Computed values

compound; symmetry; functional; remark; calculated band gap [eV]; experimental value
copper platinum fluoride (CuPtF₆); P-1; HSE; -; 3.1; -
Sc₂TeO₆ (scandium tellurate); P321; HSE; -; 5.0; -
CuGaO₅PrSr; Cc; HSE; 4f levels left out; 3.1; -
Ba₂GeTe₄; Ama2; HSE; -; 1.5; -
anti-PbCl2-type dicesium sulfide; -; r²SCAN+U+rVV10; -; 2.8; -
1T-zirconium disulphide; -; HSE; -; 1.7; band gap = 1.68 eV (n-type)
AgCuSiTe₄Zn; I-4; HSE; -; 1.0; -
calcium tin oxide (Ca₂Sn₃O₈); C2/m; DD-r²SCANH with spin-orbit coupling; -; 5.8; -